First-principles data

r2SCAN+U shifted to the HSE06 gap run on In3UBr7 [P1, triclinic] finished: refractive index at 589 nm (at 37° from c) = 2.25, refractive index at 589 nm (at 34° from b) = 2.37, refractive index at 589 nm (at 39° from a) = 2.44
r2SCAN+rVV10 shifted to the HSE06 gap run on Cs2PtICl3 [Amm2] finished: refractive index at 589 nm (along a) = 1.70, refractive index at 589 nm (along b) = 1.85, refractive index at 589 nm (along c) = 1.93
r2SCAN+rVV10 shifted to the HSE06 gap run on C12H14N2O2S [P21, monoclinic] finished: refractive index at 589 nm (along b) = 1.76, refractive index at 589 nm (at 8° from c) = 1.78, refractive index at 589 nm (nearly perpendicular to the bc plane) = 1.87
r2SCAN+U shifted to the HSE06 gap run on UMoO5 [C2/c] finished: refractive index at 589 nm (along c) = 0.87, refractive index at 589 nm (along b) = 1.87, refractive index at 589 nm (perpendicular to the bc plane) = 2.84
r2SCAN+rVV10 shifted to the HSE06 gap run on KAg2AsCl6 [R3, rhombohedral] finished: refractive index at 589 nm (across c) = 2.07, refractive index at 589 nm (along c) = 2.03
r2SCAN+rVV10 shifted to the HSE06 gap run on CsPbIBr2 [P4/mbm, tetragonal] finished: refractive index at 589 nm (across c) = 2.19, refractive index at 589 nm (along c) = 2.72
r2SCAN shifted to the HSE06 gap run on NaGaGe [P63/mmc] finished: refractive index at 589 nm (across c) = 3.91, refractive index at 589 nm (along c) = 1.48
r2SCAN+rVV10 shifted to the HSE06 gap run on Cs8CmO6 [P-1, triclinic] finished: refractive index at 589 nm (at 21° from b) = 2.04, refractive index at 589 nm (at 44° from a) = 2.05, refractive index at 589 nm (at 47° from c) = 2.17